DFT results

- wurtzite GaN (P63mc), Si on Ga's site next to a vacancy of N, net spin 1 μB at charge +1 and 0 μB at charge 0: DD-r2SCAN (remark: the pair isn't bound at some charges; such values missed their lab check) PL band width W(0 K) for hole capture by the 0 state 0.40 eV
- the gas-phase dissociation SbFBr → SbF + Br: CCSD(T)//ωB97X-D3(BJ) (remark: not checked against measurements) bond dissociation energy D_0 2.70 eV
- an intermediate of the gas-phase ligand exchange MoO2Cl2 + AlH3 → MoH(O)2Cl + AlH2Cl, singlet, with both the old and the new bonds: r2SCAN-D4//ωB97X-D3(BJ) (remark: not checked against measurements) relative enthalpy ΔH at 298 K (isolated reactants taken as zero) -93.0 kJ/mol
- bare (100)-oriented silicon surface with asymmetric dimers in a primitive (2×2) pattern, surface Si atom (bonded to 3 Si, and to N of the adsorbate; 0.4 Å below the adsorbate-free surface's top heavy atom; one of 2 alike) beside intact adsorbed SiH(NMe2)3, coverage 0.85 per nm²: PBEsol ΔSCF on r2SCAN+rVV10 geometries (remark: its lab check passed, but had no case like this; at best metastable, as a reacted form is lower) Si 2p3/2 XPS binding energy referred to the vacuum level of the surface before adsorption and calibrated to a single measured peak 105.12 eV, Si 2p3/2 BE shift from the substrate signal 0.78 eV
- ZB indium arsenide, interstitial Li, charge +1, no free-carrier scattering: PBEsol (partly with r2SCAN force constants) + T-matrix and Boltzmann transport (remark: the same calculation in r2SCAN missed its lab check on dopants that give free carriers; the defect's scattering is probably a little low; the host's gap nearly or wholly closes in this functional) lattice thermal conductivity at 300 K for a defect concentration of 1 × 10¹⁷ cm⁻³ 20.8 W/mK, lattice thermal conductivity (LTC) with 1 × 10^18 defects/cm^3 at T = 300 K 20.7 W/mK, κ_ph (T = 300 K, n_def = 1 × 10¹⁹ cm⁻³) 20.2 W/mK, κ_L at 300 K with 1 × 10²⁰ defects/cm³ 16.8 W/mK, κ_L at 300 K with 1 × 10²¹ defects/cm³ 10.3 W/mK
- ionizing electron–RuH(CO) collision producing RuH + CO⁺ + 2e in the gas phase: CCSD(T)//ωB97X-D3(BJ) (remark: not checked against measurements) 0 K thermochemical threshold energy 16.17 eV
- wurtzite Al0.75Sc0.25N with Y on 8.33% of the cation sites, stress-free, one quasi-random Al32Sc12Y4N48 cell: r2SCAN+rVV10 effective coordination of Al atoms 4.0, mean bond distance of Al to its bonded neighbours 1.910 Å, effective coordination of Y atoms 4.1, mean bond distance of Y to its bonded neighbours 2.205 Å, effective coordination of Sc atoms 4.0, mean bond distance of Sc to its bonded neighbours 2.086 Å
- cubic perovskite BaNbO3 (Pm-3m), r2SCAN structure: r2SCAN + SOC resistivity–mean free path product, constant-λ approximation 15.4 ×10⁻¹⁶ Ω m²
- P replacing Al at the coincidence interface of NiAl(110) with O-terminated α-quartz SiO2(0001), substituting for Al 1.6 Å from the interface plane, one solute atom per 1.74 nm², matched at 15:8 surface cells, rotated by 30°, SiO2 strained by 2.9% and 0.8%: r²SCAN (remark: not checked against measurements; an idealized interface, with no sites tried inside the SiO2; the partner has distorted) segregation energy relative to a substitutional site in bulk NiAl (negative = favorable segregation) -0.84 eV
- gas-phase reaction GeMe(NMe2)3 → Ge(NMe2)3 + Me: a collision-limit estimate on ωB97M(2)//PBE0-D3(BJ) (remark: not checked against measurements) maximum possible log10 k∞ at 200 °C, k∞ in s⁻¹ -17.4, maximum possible log10 k∞ at 300 °C, k∞ in s⁻¹ -11.1, maximum possible log10 k∞ at 400 °C, k∞ in s⁻¹ -6.7
- HfO2 on SiO2/Si(001), interstitial H (charge +1; 7.8 Å into the Si from the Si/SiO2 interface at the channel's lower face; nearest its centre are H at 0.0 Å, Si at 1.6 Å and Si at 1.6 Å) in a stack: PBEsol on HSE06 geometries (remark: atoms' shifts narrowly missed their lab check; one small model of the interface) defect-induced Si 2p BE shift without final-state effects (mean of 3 atoms 4.0 Å from the defect center) 0.25 eV, defect-induced Si 2p core-level binding-energy shift without final-state effects, for an individual atom 4.1 Å from the defect centre 0.26 eV
- clean Ge(001)-2x1, Si top layer, reaction Si2H6(g) → Si2H5* + H* (dissociative adsorption) at the two atoms of one dimer (bare Si and bare Si), 2.56 nm² cell: RPBE//r2SCAN+rVV10 (remark: r2SCAN+rVV10 missed its lab check on barriers) activation energy with respect to the adsorbed reactant 0.18 eV, transition state energy with respect to the isolated reactants 0.36 eV, activation energy of the reverse reaction 1.88 eV, effective energy barrier (largest climb from any state to any later state on the path) 0.36 eV
- interstitial H in amorphous In-Ga oxide (In:Ga = 1:2), 180-atom sample no. 1, Fermi level at the conduction band minimum, against ½H2: HSE06 (relaxed in HSE06) (remark: a learned potential made the glass; the activation energy is too high, to judge by measurements; the highest saddle's energy is only estimated) sum of the lowest formation energy and the long-range migration barrier, charge +1 0.67 eV
- O-deficient, Ga-doped monoclinic ZrO2 (P21/c), 6.25% of cation sites holding Ga and 1.56% of O sites empty for charge neutrality, clamped to the polar phase's (111) plane at +2% biaxial strain, in its own lowest orientation, one quasi-random Zr30Ga2O63 cell: r2SCAN+rVV10 (remark: not checked against measurements) ⟨ε_∞⟩ 4.97
- gaseous Mn(EtCp)2⁺, triplet, cation of: bis(ethylcyclopentadienyl)manganese: B2GP-PLYP-D3(BJ)//ωB97X-D3(BJ) electronic energy of the S = 2 state relative to the S = 1 state 0.83 eV
- gaseous SiH3N(CH3)2, 10 Pa in 100 Pa of N2: unimolecular rate theory on PBE0-D3(BJ) (remark: the same calculation in ωB97M-V missed its lab check on main-group rates) log10(k_tot/s⁻¹) for one-step unimolecular decomposition at 100 °C -20.7, log10(k_tot/s⁻¹) for one-step unimolecular decomposition at 200 °C -13.4, log10(k_tot/s⁻¹) for one-step unimolecular decomposition at 300 °C -8.7, log10(k_tot/s⁻¹) for one-step unimolecular decomposition at 400 °C -5.3, T(k_tot = 0.01 s⁻¹) for one-step unimolecular decomposition 540 °C